Calculated properties

Crystal; Symmetry; System; Theory; Remark; Result
(31-43) twin interface in Zr (hcp); -; -; r2SCAN meta-GGA; "not checked against measurements; r2SCAN puts another bulk phase lower; may depend on the cell's size; the boundary is a wide layer"; Griffith work of fracture to the crystal's plain, relaxed surfaces 3.01 J/m2
diamond cubic Si; Fd-3m; Se on Si's site, charge +1, spin 1/2, about Td symmetry, nucleus: Si with 4 Si at 2.35 to 2.36 Å, 3.71 Å from the atom with the most spin, mean of 12 alike; PBEsol on HSE06 geometries; the isotropic part lacks core polarization; "isotropic part of the ²⁹Si hyperfine tensor -8.11 MHz; anisotropic HF interaction constant b for ²⁹Si (defined by A∥ = a + 2b) -0.46 MHz"
metal-insulator-metal stack (amorphous HfO2, TaN(001) electrodes, O excess of 4.8 atoms/nm²); -; "O atom (bonded to 2 Ta at 2.01 to 2.09 Å and 1 Hf at 2.14 Å; 1.7 Å into the amorphous HfO2 from the electrode's outer plane) in a stack"; r2SCAN meta-GGA; "one small model of the interface; the stack has a lower, rebuilt form"; "O Bader charge (ground state) -1.26 e; electron gain on the core-hole atom in bands within about 1 eV of the Fermi level -0.01"
aqueous conversion of [Ti(C5H7O2)(OH)(H2O)3]²⁺ (octahedral, singlet, ligand bound by 2 carbonyl O) to [TiO(C5H8O2)(H2O)3]²⁺ (octahedral, singlet, ligand bound by 2 carbonyl O, protonated at C); -; "balanced by liquid water; ligand, in any protonation state: acetylacetonate"; ωB97M-V/SMD//B3LYP-D4 with no outer waters; not checked against measurements; ΔG°(25 °C) 7.2 kJ/mol
gas-phase reaction SnCl3(NHiPr) → SnCl3(NH2) + propene; -; -; r2SCAN-D4//PBE0-D3(BJ); not checked against measurements; enthalpy of activation at 298 K (one step) 240.7 kJ/mol
Au (gold); Fm-3m; substrate-free layer, 2.38 nm thick, parallel to the (111) plane, conduction along [10-1] at 300 K, 10 atomic planes thick; PBEsol + non-self-consistent spin-orbit coupling on rescaled r2SCAN geometries; not checked against measurements; "ballistic conductance per unit width at E − EF = -0.2 eV 27.5 G₀/nm; ballistic conductance per unit width at E − EF = -0.1 eV 27.7 G₀/nm; ballistic conductance per unit width at E − EF = +0.1 eV 28.3 G₀/nm; ballistic conductance per unit width at E − EF = +0.2 eV 28.7 G₀/nm"
low-cristobalite SiO2(101) with 4.9 single silanol groups per square nanometre; -; "reaction O-Si(SiCl3)Cl2* + H2O → O-Si(SiCl3)Cl(OH)* + HCl (co-reactant's ligand exchange; following O-H* + Si2Cl6 → O-Si(SiCl3)Cl2* + HCl; the grafted Si is bonded to one O of the surface; SiCl3 = trichlorosilyl), surface supercell of 1.63 nm²"; ωB97M-V//r2SCAN+rVV10 with a CCSD(T) cluster correction; r2SCAN+rVV10 missed its lab check on barriers; "energy barrier measured from the adsorbed state 0.56 eV; relative energy of the transition state (zero = separated reactants) -0.03 eV; reverse barrier from the adsorbed products 0.61 eV"
O vacancy near the nitrided SiO2/4H-SiC interface (polar faces); -; nitrided SiO2/4H-SiC(0001) interface 1 (Si face), 3.0 Å into the a-SiO2, site coordinated by 2 Si; HSE06 hybrid DFT; "one site in one model; a metastable level; a lower state of another sort isn't counted; this method missed its lab check"; "vertical charge transition level (charge +2 to +1) above the valence-band maximum of 4H-SiC 2.97 eV; E(q = +1, geometry of q = +2) − E(q = +1, relaxed geometry) 1.75 eV; vertical charge transition level (charge +1 to +2) above the valence-band maximum of 4H-SiC -0.03 eV; E(q = +2, geometry of q = +1) − E(q = +2, relaxed geometry) 1.25 eV; offset ΔQ of the potential energy minima in the configuration coordinate diagram, +2/+1 2.9 amu^½ Å"